Calculated properties

Calculations on orthorhombic SnSi₃O₈ (space group Cmmm) (+2% biaxial strain in (001), no Poisson relaxation) with DFT (PBE) yield a ⟨dNN⟩ of 1.828 angstrom, a minimum first-shell coordination distance d_min of O of 1.781 angstrom and a distance from O to its farthest first-shell neighbor of 2.220 angstrom.

With DFT (PBEsol), we obtain for rhombohedral Pb₂Hg₆SeSTe₆ (space group R3m) (fixed Cd₂Hg₆SeSTe₆ cell) a ⟨dNN⟩ of 2.741 angstrom and a mean distance between the lead site and the 4 closest atoms of 3.023 angstrom.

With DFT (PBE), we obtain for rhombohedral Li₄CaCdGe₂ (space group R3̄m) (+2% biaxial strain in (0001), no Poisson relaxation) a ⟨dNN⟩ of 2.776 angstrom, a minimum first-shell coordination distance d_min of Li of 2.652 angstrom and a distance from Li to its farthest first-shell neighbor of 3.302 angstrom.

Calculations on MgSnO2 (space group Pm) (on the lattice of MgZnO2) with DFT (PBE) yield a ⟨dNN⟩ of 1.954 angstrom and a mean distance between the tin site and the 4 closest atoms of 2.256 angstrom.

With DFT (PBE), we obtain for AlNbO4 (space group Cmmm) (+2% biaxial strain in the (001) plane, other dimensions held) a ⟨dNN⟩ of 1.979 angstrom, a minimum first-shell coordination distance d_min of Nb of 2.000 angstrom and a distance from Nb to its farthest first-shell neighbor of 2.019 angstrom.

Calculations on tetragonal Ce₂CuS₄ (space group I4/mmm) (fixed Gd₂CuS₄ cell) with DFT (PBEsol) yield a ⟨dNN⟩ of 2.470 angstrom and a mean distance between the cerium site and the 9 closest atoms of 2.994 angstrom.

With PBE+D3(BJ), we obtain for orthorhombic Sn₃MgO₄ (space group Amm2) (+1.6% biaxial strain in (001), no Poisson relaxation) a ⟨dNN⟩ of 2.126 angstrom, a minimum first-shell coordination distance d_min of O of 2.012 angstrom and a distance from O to its farthest first-shell neighbor of 2.265 angstrom.

Calculations on rhombohedral Pd₅Ge₂ (space group R3̄m) (fixed Cu₅Ge₂ cell) with DFT (PBEsol) yield a ⟨dNN⟩ of 2.418 angstrom and a Pd-site bond distance averaged over the first neighbor shell of 2.721 angstrom.

With rev-vdW-DF2, we obtain for tetragonal CrCo₃Tl₂Se₄ (space group P4̄m2) (+3.6% shear, axes [110] and [001]) (remark: doubtful) a ⟨dNN⟩ of 2.534 angstrom, a minimum first-shell coordination distance d_min of Se of 2.337 angstrom and a distance from Se to its farthest first-shell neighbor of 2.394 angstrom.

With DFT (PBEsol), we obtain for orthorhombic W₂MoO₉ (space group Cmmm) (+2.25% shear, axes [001] and [100]) a ⟨dNN⟩ of 1.898 angstrom, a minimum first-shell coordination distance d_min of O of 1.895 angstrom and a distance from O to its farthest first-shell neighbor of 1.904 angstrom.

Calculations on a two-dimensional structure of hafnia (HfO₂) with DFT (PBE) yield a ⟨dNN⟩ of 2.115 angstrom, a thickness excluding van der Waals radii of 1.944 angstrom, a lattice constant a of 3.254 angstrom and a mean distance between the oxygen site and the 3 closest atoms of 2.115 angstrom.

With DFT (PBE), we obtain for tetragonal Co₃Ni₃Cd₂C₂ (space group P4mm) (+1.5% biaxial strain in (110), no Poisson relaxation) a ⟨dNN⟩ of 2.090 angstrom, a minimum first-shell coordination distance d_min of Ni of 1.938 angstrom and a distance from Ni to its farthest first-shell neighbor of 1.979 angstrom.

Calculations on a two-dimensional structure of ReSeTe with DFT (PBE) yield a ⟨dNN⟩ of 2.581 angstrom, a thickness excluding van der Waals radii of 3.666 angstrom, a lattice constant a of 3.276 angstrom, a lattice constant b of 6.174 angstrom and a mean distance between the rhenium site and the 6 closest atoms of 2.641 angstrom.

Calculations on hexagonal HfZrN₂ (space group P6̄m2) (+1.6% biaxial strain in (0001), no Poisson relaxation) with DFT-LDA yield a ⟨dNN⟩ of 2.266 angstrom, a minimum first-shell coordination distance d_min of Zr of 2.284 angstrom and a distance from Zr to its farthest first-shell neighbor of 2.284 angstrom.

Calculations on Ta2Be (space group I4/mcm) (on the lattice of Ta2Ni) with DFT (PBEsol) yield a ⟨dNN⟩ of 2.540 angstrom and a mean distance between the beryllium site and the 10 closest atoms of 2.567 angstrom.

With DFT (PBEsol), we obtain for Cs2O6IBr (space group Cm) (-3% biaxial strain in the (001) plane, other dimensions held) a ⟨dNN⟩ of 2.023 angstrom, a minimum first-shell coordination distance d_min of O of 1.678 angstrom and a distance from O to its farthest first-shell neighbor of 1.837 angstrom.

With DFT (PBE), we obtain for rhombohedral CsO₃Cl (space group R3m) (+1.5% biaxial strain in (112̄0), no Poisson relaxation) a ⟨dNN⟩ of 1.871 angstrom, a minimum first-shell coordination distance d_min of Cl of 1.511 angstrom and a distance from Cl to its farthest first-shell neighbor of 1.511 angstrom.

With DFT (PBE), we obtain for Cs4InVP4 (space group I222) (+2.25% shear strain between [010] and [100]) a ⟨dNN⟩ of 2.792 angstrom, a minimum first-shell coordination distance d_min of P of 2.320 angstrom and a distance from P to its farthest first-shell neighbor of 2.598 angstrom.

With DFT (PBE), we obtain for ZrTaNbN3 (space group C2/c) (+1% uniaxial strain along [001], other dimensions held) a ⟨dNN⟩ of 2.201 angstrom, a minimum first-shell coordination distance d_min of Nb of 2.235 angstrom and a distance from Nb to its farthest first-shell neighbor of 2.337 angstrom.

With DFT (PBEsol), we obtain for trigonal Hg₂SSe (space group P3m1) (fixed Cd₂SSe cell) a ⟨dNN⟩ of 2.567 angstrom and a mean distance between the mercury site and the 4 closest atoms of 2.583 angstrom.

With DFT (PBEsol), we obtain for cubic Zn₂Ta₂O₇ (space group Fd3̄m) (fixed Cd₂Ta₂O₇ cell) a ⟨dNN⟩ of 2.049 angstrom and a mean distance between the zinc site and the 2 closest atoms of 2.247 angstrom.

Calculations on tetragonal Fe₂Co₃Ni₃ (space group P4̄m2) (+1.5% shear, axes [110] and [001]) with DFT (PBEsol) yield a ⟨dNN⟩ of 2.434 angstrom, a minimum first-shell coordination distance d_min of Co of 2.432 angstrom and a distance from Co to its farthest first-shell neighbor of 2.480 angstrom.

Calculations on BaSrTi2O6 (space group Fm-3m) (+1.5% biaxial strain in the (111) plane, other dimensions held) with DFT (PBEsol) yield a ⟨dNN⟩ of 2.153 angstrom, a minimum first-shell coordination distance d_min of Sr of 2.802 angstrom and a distance from Sr to its farthest first-shell neighbor of 2.830 angstrom.

With DFT (PBEsol), we obtain for a two-dimensional structure of CuBiCl₄ a ⟨dNN⟩ of 2.589 angstrom, a thickness excluding van der Waals radii of 3.374 angstrom, a lattice constant a of 3.767 angstrom, a lattice constant b of 6.725 angstrom and a mean distance between the copper site and the 6 closest atoms of 2.606 angstrom.